Computed values

formula	space group	system	method	remark	result
monoclinic protactinium chloride PaCl5	#15	substitutional Hf on the Pa site (Hf(Pa)), 16.7% Hf	rVV10	-	total magnetic moment per cell 1 μB; maximum local spin moment 0.373 μB
GaAlO3	R32	neutral Al vacancy, 40-atom cell	PBEsol	-	total magnetic moment per cell 3 μB; maximum local spin moment 0.324 μB
trigonal TiSnS2Se2	#156	neutral Cu in an interstitial position (Cu(i)), 24-atom cell	vdW-DF	doubtful: the moment doesn't fit the electron count, so bands are partly filled on this k-mesh	total magnetic moment per cell 0.651 μB; maximum local spin moment 0.200 μB
tetragonal SrTiO3	-	substitutional N on the O site (N(O)) (6-fold site), 16.7% N	PBE+U	-	total magnetic moment per cell 1 μB; maximum local spin moment 0.622 μB
Cs2AgBiF6	Fm-3m	neutral Cs vacancy, 30-atom cell	PBEsol	doubtful	total magnetic moment per cell 0.247 μB; maximum local spin moment 0.055 μB
tetragonal ordered ZnS0.5Se0.5	#115	neutral Zn-on-S antisite defect (Zn(S)), 32-atom cell	PBE+D3(BJ)	doubtful	total magnetic moment per cell 1.997 μB
Heusler TiAlRu2	-	substitutional Mn on the Ru site (Mn(Ru)), 1 in 16	PBEsol	-	total magnetic moment per cell 3.301 μB; maximum local spin moment 2.744 μB
WMo3Se4Te4	P3m1	Bi substituting for Te (site 1 of 4), 1 in 12	PBE+D3(BJ)	doubtful	total magnetic moment per cell 0.068 μB; maximum local spin moment 0.009 μB
tetragonal Al3BN4	#111	neutral H in an interstitial position (H(i)), under +2.4% of biaxial strain in the (001) plane, 32-atom cell	PBEsol	doubtful: the moment doesn't fit the electron count, so bands are partly filled on this k-mesh	total magnetic moment per cell 0.785 μB; maximum local spin moment 0.149 μB
rhombohedral cobalt tin sulfide Co3Sn2S2	#166	neutral S-on-Co antisite defect (S(Co)), 28-atom cell	HSE06	-	total magnetic moment per cell 9.099 μB; maximum local spin moment 1.385 μB
tetragonal sodium yttrium zinc nitride NaYZnN2	#107	substitutional Au on the Zn site (Au(Zn)), 1 in 5	LDA	-	total magnetic moment per cell 1 μB; maximum local spin moment 0.259 μB
ilmenite-type LiAsO3	-	substitutional P on the O site (P(O)), 1 in 24	HSE06@PBE	-	total magnetic moment per cell 1 μB; maximum local spin moment 0.326 μB
hexagonal BN	#187	neutral B vacancy (V(B)) (site 1 of 2), 48-atom cell	rev-vdW-DF2	-	total magnetic moment per cell 3 μB; maximum local spin moment 0.553 μB
zinc-blende CdTe	#216	neutral Cd vacancy (V(Cd)), 32-atom cell	r2SCAN	doubtful	total magnetic moment per cell 0.236 μB; maximum local spin moment 0.023 μB
wurtzite InN	P63mc	Cd substituting for In, 5.56% Cd	r2SCAN	doubtful: the moment doesn't fit the electron count, so bands are partly filled on this k-mesh	total magnetic moment per cell 0.772 μB; maximum local spin moment 0.082 μB
2H delafossite CuAlO2	-	neutral Al vacancy (V(Al)), 32-atom cell	PBEsol	doubtful	total magnetic moment per cell 2.999 μB
rhombohedral lithium cadmium zinc phosphide Li2CdZnP2	#160	substitutional Bi on the Cd site (Bi(Cd)), 25% Bi	PBE	doubtful	total magnetic moment per cell 0.097 μB; maximum local spin moment 0.019 μB
trigonal WMoSe2Te2	#156	substitutional Bi on the Se site (Bi(Se)) (site 1 of 4), 1 in 16	HSE06	doubtful	total magnetic moment per cell 0.443 μB; maximum local spin moment 0.083 μB
tetragonal MoPO5	#85	neutral P vacancy (V(P)), 28-atom cell	PBEsol	-	total magnetic moment per cell 0.999 μB; maximum local spin moment 0.104 μB
cubic copper cobalt aluminum selenide CuCo4AlSe8	#216	substitutional As on the Se site (As(Se)) (next to 3 Co and 1 Cu), 12.5% As	LDA	doubtful	total magnetic moment per cell 0.042 μB; maximum local spin moment 0.008 μB
rhombohedral Cd4SSeTe2	#160	substitutional Sb on the Te site (Sb(Te)) (site 2 of 2), 1 in 8	PBE	doubtful: the moment doesn't fit the electron count, so bands are partly filled on this k-mesh	total magnetic moment per cell 0.627 μB; maximum local spin moment 0.123 μB
α-CaAlF5	-	substitutional Ge on the Al site (Ge(Al)), 1 in 4	PBEsol	-	total magnetic moment per cell 1 μB; maximum local spin moment 0.387 μB
hexagonal WMoS2Se2	#187	neutral Mo vacancy (V(Mo)), 24-atom cell	LDA	doubtful: the moment doesn't fit the electron count, so bands are partly filled on this k-mesh	total magnetic moment per cell 1.462 μB; maximum local spin moment 0.231 μB
elpasolite Cs2LiLuCl6	-	substitutional Ce on the Lu site (Ce(Lu)), 1 in 4	PBE	-	total magnetic moment per cell 1 μB; maximum local spin moment 0.989 μB
layered hexagonal AlN	P63/mmc	O substituting for N, 1 in 24	r2SCAN	doubtful	total magnetic moment per cell 0.259 μB; maximum local spin moment 0.008 μB
4H-SiC	#186	substitutional Al on the Si site (Al(Si)) (site 1 of 2), under +1% of biaxial strain in the (0001) plane, 1 in 16	PBEsol0	doubtful	total magnetic moment per cell 0.000 μB; maximum local spin moment 0.000 μB
rhombohedral yttrium aluminum oxide YAlO3	#155	substitutional Hf on the Y site (Hf(Y)), 1 in 8	SCAN	-	total magnetic moment per cell 1 μB; maximum local spin moment 0.438 μB
trigonal Mg3S2Se	#156	substitutional P on the S site (P(S)) (site 2 of 2), 1 in 8	r2SCAN+D3(BJ)	-	total magnetic moment per cell 1 μB; maximum local spin moment 0.319 μB
kyanite (Al2SiO5)	-	neutral Si vacancy (V(Si)) (site 1 of 2), 32-atom cell	LAK	-	total magnetic moment per cell 4 μB; maximum local spin moment 0.757 μB
trigonal TaNb3S4Se4	#156	substitutional vanadium on the Nb site (site 2 of 3), 1 in 9	PBE+D3(BJ)	-	total magnetic moment per cell 2.396 μB; maximum local spin moment 0.906 μB
rhombohedral cadmium tin oxide CdSnO3	#155	substitutional In on the Sn site (In(Sn)), 1 in 6	B3LYP	doubtful	total magnetic moment per cell 0.000 μB; maximum local spin moment 0.125 μB
trigonal ordered Sn0.0625Ge0.8125Si0.125	#156	neutral Sn vacancy (V(Sn)), 64-atom cell	PBE	doubtful: the moment doesn't fit the electron count, so bands are partly filled on this k-mesh	total magnetic moment per cell 1.633 μB; maximum local spin moment 0.132 μB